Computed values

Formula; Space group; System; Functional; Result; expt.
cubic iron silicide FeSi53; F-43m; -; r²SCAN; volume per atom 20.2 Å^3/atom; -
tetragonal titanium vanadium ruthenium germanide TiV2Ru5Ge2; P4/nmm; -; r²SCAN; E_form -0.54 eV/atom; -
tetragonal calcium iridium silicide CaIr2Si2(001); I4/mmm; differently terminated; r²SCAN; surface energy 1.36 J m-2; -
parascandolaite (potassium magnesium fluoride); -; -; r²SCAN; "modulus of elasticity in shear 51 GPa; Young's modulus of elasticity 127 GPa"; shear modulus 48.8 GPa
rhombohedral B2O6PbTi; R-3; -; r²SCAN+rVV10; E_form -2.62 eV/atom; -
monoclinic silver gold sulfide Ag2Au3S5; C2/m; -; r²SCAN; "ρ 7.11 g cm⁻³; energy relative to the most stable decomposition products 22 meV/atom; cohesive energy of the solid 3.18 eV/atom"; -
orthorhombic sodium molybdate; Cmcm; -; r²SCAN; "self-trapping energy of the electron polaron 1.14 eV; energy of the self-trapped electron level below the conduction band edge 2.50 eV; Mo-site electron polaron level below the conduction band edge 2.50 eV"; -
trigonal antimony triiodide; -; -; r²SCAN+D4; E_form -0.37 eV/atom; formation enthalpy -100 kJ/mol (298 K)
Li2PbF6; P-31m; (10-10) surface; band alignment in G0W0 (on r²SCAN's bands); "quasiparticle ionisation energy (IE) from G_0W_0 11.59 eV; EA (G0W0, most stable surface) 4.32 eV"; -
orthorhombic barium scandium selenide BaSc2Se4; Pnma; -; r²SCAN+rVV10; E_form -2.14 eV/atom; -
cubic thallium niobium selenide Tl3NbSe4; I-43m; -; HSE06; calculated electronic band gap 2.61 eV; -
delta-NbNi3; -; -; r²SCAN; net magnetic moment μ 0.00 μB/atom; -
Al Σ11(113) with Ca; -; -; PBE; "grain-boundary energy γ_GB -0.036 J m-2; segregation energy E_seg -0.553 eV per solute; E_seg of the least bound solute -0.553 eV; excess free volume per unit boundary area 0.994 Å"; -
monoclinic niobium dioxide chloride; P21/m; -; r²SCAN+rVV10; net magnetic moment μ 0.00 μB/atom; -
ZrO2: monoclinic ZrO2 with 1 N and 3 H added, and 2 O removed, in charge state +2, structure cf0095; -; -; PBEsol; relative energy (starting structure = 0) -0.63 eV; -
tetragonal potassium platinum hydride K2PtH4; P42/mnm; -; r²SCAN; net magnetic moment μ 0.00 μB/atom; -